Simulation summary

r2SCAN+U+rVV10 gives monoclinic Cl₆CuMn₂Tl [C2/c] a cell volume per atom of 27 Å^3/atom.
r2SCAN predicts that the 193Ir Mössbauer spectrum of NaMgIrO4 [Imma] has an Ir isomer shift δ (vs. Ir metal) of 0.21 mm/s.
r2SCAN gives rhombohedral Al₃Hf₂V [R3̄m] a Bader volume averaged over Hf sites of 17.6 Å3, a Bader volume averaged over V sites of 15.7 Å3 and a Bader volume averaged over Al sites of 17.7 Å3.
r2SCAN+rVV10 predicts that monoclinic GeKScTe₃ [P2₁/m] has a calculated bandgap of 0.9 eV.
r2SCAN predicts that orthorhombic RuSiZr [Pnma] has a Ru NQCC (absolute value) of 58.4 MHz, a highest ν_NQR(Ru) of 16.2 MHz, an electric field gradient Vzz at Si of 1.67 ×10²¹ V/m² and an asymmetry parameter of the electric field gradient at Si of 0.34.
r2SCAN gives hexagonal AgAuIn₃PtY₃ [P6̄] an absorption cross section per particle volume (C_abs/V) for a small sphere immersed in water, 400 to 700 nm of 16 μm²/μm³ and an absorption cross section per particle volume (C_abs/V) for a small sphere immersed in water, 700 to 1350 nm of 3.8 μm²/μm³.
r2SCAN predicts that hexagonal Ge₃NZr₅ [P6₃/mcm] (remark: metallic, and in good metals electrons carry most of the heat) has a Wiedemann–Franz electronic thermal conductivity at 300 K of 11 W/m-K, a B/G of 1.53, a longitudinal wave speed cL of 6.24 km/s, a transverse acoustic velocity of 3.69 km/s, a mean sound velocity vm of 4.08 km/s, a Debye temperature θD of 469 K and a minimum lattice contribution to the thermal conductivity of 1.1 W/m-K.
r2SCAN gives monoclinic F₇IRb₂ [C2/c] a me* of 6.60 m_e.
r2SCAN+U+rVV10 gives triclinic C₁₂H₁₈Dy₂N₂NiO₂₀ [P1̄] an elastic stiffness C44 of 3.8 GPa, an elastic stiffness C55 of 13.6 GPa, an elastic stiffness C66 of 13.6 GPa, an elastic stiffness C14 of 0.5 GPa, an elastic stiffness C15 of -10.6 GPa and an elastic stiffness C16 of -14.3 GPa.
r2SCAN predicts that the 193Ir Mössbauer parameters of tetragonal Ir₈W [I4/mmm] has an average Mössbauer isomer shift (IS) referenced to iridium metal of 0.19 mm/s.
r2SCAN+rVV10 predicts that CsPbBiTe3 [P21/m] has an electric field gradient Vzz at Cs of -4.62 ×10²¹ V/m², an asymmetry parameter of the electric field gradient at Cs of 0.23, a Cs NQCC (absolute value) of 0.383 MHz, a highest ν_NQR(Cs) of 0.082 MHz, an electric field gradient Vzz at Pb of -10.8 ×10²¹ V/m² and an asymmetry parameter of the electric field gradient at Pb of 0.60.
r2SCAN gives tetragonal PdPt₅Rh₄ [P4/mmm] a compression modulus of 244 GPa.
r2SCAN predicts that orthorhombic Au₄CaSn₅ [Immm] has a width of the energy range where the principal components of Re ε differ in sign of 0.00 eV and a mean imaginary part of the interband dielectric function from 800 to 2500 nm of 42.
r2SCAN gives hexagonal C₂GeNb₄Sn [P6̄m2] a real part of the dielectric function at 633 nm of 1.6 and an imaginary relative permittivity (2nk) at 633 nm of 19.
r2SCAN gives Ta2Ni2Ir [P4/mbm] a cell volume per atom of 14 Å^3/atom.
r2SCAN+rVV10 predicts that rhombohedral Cl₆GeMgTl₂ [R3̄] has a hole effective mass in the ab plane of 2.8 m_e and a hole effective mass along the c axis of 3.7 m_e.
r2SCAN+rVV10 predicts that NaAg2SnF8 [P2/m] has an electric field gradient Vzz at Na of -1.95 ×10²¹ V/m², an asymmetry parameter of the electric field gradient at Na of 0.45, a Na NQCC (absolute value) of 4.90 MHz, a highest ν_NQR(Na) of 2.53 MHz, an electric field gradient Vzz at Ag of -8.10 ×10²¹ V/m² and an asymmetry parameter of the electric field gradient at Ag of 0.98.
r2SCAN predicts that Na4Y3CrS8 [R-3m] has a formation energy per atom of -1.9 eV atom⁻¹.
r2SCAN predicts that orthorhombic Au₈Cu₃In₂ [Cmmm] has a mean imaginary part of the interband dielectric function from 800 to 2500 nm of 44.
r2SCAN+rVV10 predicts that orthorhombic CaPSbSrZn [Cmc2₁] has a Zn–P nearest-neighbor distance of 2.32 angstrom, a Zn–Sb nearest-neighbor distance of 2.60 angstrom, a Ca–P nearest-neighbor distance of 2.96 angstrom and a Sr–P nearest-neighbor distance of 3.10 angstrom.
r2SCAN gives ZrRh4Zn2Ga [P4/mmm] a Zr 4d partial density of states at the Fermi level per eV per Zr atom of 0.22, a Rh 4d partial density of states at the Fermi level per eV per Rh atom of 0.28, a Zn 3d partial density of states at the Fermi level per eV per Zn atom of 0.005, a Ga 4s partial density of states at the Fermi level per eV per Ga atom of 0.005 and a Ga 4p partial density of states at the Fermi level per eV per Ga atom of 0.13.
r2SCAN+rVV10 gives monoclinic SSeTl [C2] an energy spacing of the two uppermost valence bands of 0.63 eV.
r2SCAN+U predicts that Li2PuTiF8 [I-4] has a Bader volume averaged over Li sites of 3.1 Å3, a Bader volume averaged over Pu sites of 17.1 Å3, a Bader volume averaged over Ti sites of 8.1 Å3 and a Bader volume averaged over F sites of 13.5 Å3.
r2SCAN gives Ta10Al6B [P-31m] a 5d-projected electron count per Ta site in the occupied bands of 4.0, a barycentre of the filled part of the Ta 5d band referenced to the Fermi energy of -2.11 eV, a 3p-projected electron count per Al site in the occupied bands of 2.4, a barycentre of the filled part of the Al 3p band referenced to the Fermi energy of -2.77 eV, a 2p-projected electron count per B site in the occupied bands of 2.6 and a barycentre of the filled part of the B 2p band referenced to the Fermi energy of -2.97 eV.